Computed values

1. GB diffusion of Sb in the Σ5 (310)[001] symmetric tilt GB of fcc Rh: DFT (r2SCAN) (remark: this method missed its lab check) segregation energy referenced to the solute's lowest-energy site in bulk Rh (negative values favor segregation) -0.66 eV
2. formation of HfI3* and HI* from HfI4* and H* on the silicon-terminated HfSi(210) surface (indexed with b < c < a): rev-vdW-DF2 (remark: this method puts whole depositions too far uphill) ΔrE for separately adsorbed species 1.35 eV
3. gaseous YH(tBu)2, name: bis(tert-butyl)hydridoyttrium: ωB97M-V//ωB97X-D3(BJ) E(cation//rearranged cation) − E(cation//neutral) -0.84 eV
4. ditantalum nitride (space group #162), argon trapped by the tantalum vacancy, Ar with 4 N and 5 Ta neighbors, including vacancy formation, chemical potentials from gaseous Ar and pure Ta: PBEsol on rescaled r2SCAN geometries (remark: not checked against measurements) energy of solution ΔE_sol (ZPE not included) 7.78 eV, ZPE-corrected solution energy (ZPE from r2SCAN) 7.83 eV
5. hydroxylated α-cristobalite SiO2(101) (single silanols, 4.9 OH/nm²), band of the Si-O stretch of OH bonded to Si (mixed with the motion of the slab's own bonds; bend of OH bonded to Si; the higher in wavenumber of 2 such; one mode per cell) at the reacting site before the step B-O-H* + Hf(NMe2)4 → B-O-Hf(NMe2)3* + HNMe2 (earlier: BCl3 binds at O-H and loses Cl as HCl, then H2O replaces the grafted group's Cl with OH, releasing HCl (twice)), in-plane cell area of 1.6 nm²: rev-vdW-DF2 mean length of the bonds involved in the stretch 1.621 Å
6. o-hafnia (space group #29), strontium–tantalum complex (Sr_Hf–Ta_Hf), charge -2, spin 1/2, about C1 symmetry, nucleus: Hf with 7 O at 2.04 to 2.24 Å, 3.44 Å from the atom with the most spin: r2SCAN on HSE06 geometries (remark: hardly checked against measurements for such a metal; the electron may be partly the host's own; the isotropic part lacks core polarization) isotropic hyperfine coupling constant of ¹⁷⁷Hf 15.7 MHz, dipolar ¹⁷⁷Hf hyperfine coupling constant T (A∥ = a_iso + 2T) -0.35 MHz
7. β-Si3N4(0001) with 6.0 NH2/nm² and 6.0 NH/nm², band of the bend of NH bonded to two Si (mixed with the antisymmetric Si-N stretch of NH bonded to two Si; the higher in wavenumber of 2 such; 2 modes per cell) at the reacting site after the step N-H* + HfCl4 → N-HfCl3* + HCl, in-plane cell area of 1.5 nm²: r2SCAN+rVV10 (remark: not checked against measurements; the product may have lower forms) per-cell infrared absorption intensity for light polarized normal to the surface 18 km/mol
8. hydroxylated α-Al2O3(0001), with 5.1 terminal OH and 5.1 bridging OH per nm², Cl atom (bonded to Hf; one of 2 alike) of intact adsorbed HfCl4, coverage 0.73 per nm²: PBEsol ΔSCF on r2SCAN+rVV10 geometries (remark: its lab check passed, but had no case like this; a bond of the surface opens) Cl 2p3/2 core ionization energy (relative to the vacuum level of the surface with no adsorbate, calibrated using one experimental peak) 204.56 eV
9. reaction Ir(C2H4)2(acac)* → Ir(C2H4)2* + acac* on Ir(211) precovered with 2.2 Si per nm², 1.82 nm² cell, acac: acetylacetonate: RPBE//rev-vdW-DF2 (remark: the clean surface's value is doubtful; it binds differently on the clean surface) change in apparent activation energy relative to the clean surface, both measured from the gas phase 0.16 eV
10. TaN(100) (cubic, clean, distorted), C atom (bonded to 3 H and C; one of 2 alike) of intact adsorbed AlMe2(OiPr), adsorbed at a surface density of 0.65 × 10¹⁴ per cm²: RPBE ΔSCF on r2SCAN+rVV10 geometries (remark: not checked against measurements; the thin slab distorts; the surface is metastable, as it has a lower form; the slab is probably too thin, so it may be 0.4 eV off; the hole is probably overscreened in this small cell) core-level C 1s binding-energy shift (relative to C bonded to 3 H and C in gaseous AlMe2(OiPr), after adding the adsorbate-free surface's work function) -1.18 eV
11. SiHF2(a) → SiF2(a) + H(a) on the Pt(111) facet: r2SCAN+rVV10//rev-vdW-DF2 (remark: the same calculation in rev-vdW-DF2 missed its lab check; the saddle is mainly another motion than the bond's breaking) activation barrier relative to the adsorbed reactant 0.05 eV
12. bare Al(111), reaction C5H5* + H* → CpH (ligand's removal by adsorbed hydrogen; following CpH → C5H5* + H*), 1.10 nm² cell: transition-state theory on r2SCAN+rVV10 (remark: not checked against measurements) decadic logarithm of the kinetic constant for passing over the barrier, k in s⁻¹, at 100 °C 3.3, decadic logarithm of the kinetic constant for passing over the barrier, k in s⁻¹, at 200 °C 5.2, decadic logarithm of the kinetic constant for passing over the barrier, k in s⁻¹, at 300 °C 6.5, decadic logarithm of the kinetic constant for passing over the barrier, k in s⁻¹, at 400 °C 7.4